DFT (r2SCAN) gives K₂VBr₆(1 1 1) (Fm3̄m, No. 225) (slab thickness = 11.7 Å) an average distance from each atom to its closest neighbor of 2.708 Å, a z_max − z_min of the slab's atomic positions of 8.893 Å and a shortest interatomic contact of 2.461 Å.
TM gives Se substituting for Te (5-fold site) in beta-TeI (C2/m) (1 in 12) (remark: doubtful: it includes the strain energy of another functional's geometry) a substitutional energy of 0.15 eV.
OFR2 predicts that Co substituting for Al in AlPS3Se (P1) (1 in 6) has a net spin magnetic moment per cell of 4 μ_B and a largest on-site spin moment of 2.307 μ_B.
vdW-DF predicts that a thin (110)-oriented layer of GaSnBi (approximately 12 Å thick, with Zn on the outermost Ga sites) (remark: doubtful) has a density of states within about 0.2 eV of the Fermi energy of 0.553 states/eV per atom.
PET-OMat-S (machine-learned potential) predicts that Si substituting for C (next to 3 Ni and 6 Ti) in TiNiC (P6̄2m, No. 189) (sublattice concentration 1/9) has a substitutional energy of 0.00 eV.
DFT (PBEsol) gives neutral Co on the Ni site in Co₂PtNi (P4/mmm, No. 123) (periodic cell with 32 atoms) a density of states within about 0.4 eV of the Fermi energy of 1.168 states/eV per atom, a degree of spin polarisation around EF of -57.18 %, a net spin magnetic moment per cell of 37.97 μ_B and a largest on-site spin moment of 1.772 μ_B.
DFT (r2SCAN) gives SrGa₆ (P4/mmm, No. 123) a density of states within about 0.4 eV of the Fermi energy of 0.274 states/eV per atom.
r2SCAN+rVV10 predicts that SrBeAsH (P4/nmm, No. 129) has a computed max. energy gap near EF of 1.414 eV and a computed electronic gap between occupied and empty levels of 1.414 eV.
hybrid DFT (HSE06) gives Al substituting for Ga (next to 6 Ga, 3 Nb and 3 V) in Nb₃VGa₂C₂ (P3m1, No. 156) (sublattice concentration 1/8) a substitutional energy of 0.07 eV.
DFT (r2SCAN) gives the neutral H interstitial in HfTi₂GeO₈ (Pm, No. 6) (24-atom supercell, referenced to the pure elements) (remark: doubtful) a defect formation energy of 1.02 eV.
DFT (r2SCAN) gives Hf3Sc3Ru4Ni2 (I4/mmm) a K0 of 166 GPa.
optPBE-vdW predicts that the (110) surface of Co2ZnSi (P4/mmm) (11.4 Å film) has a density of states within about 0.2 eV of the Fermi energy of 0.697 states/eV per atom.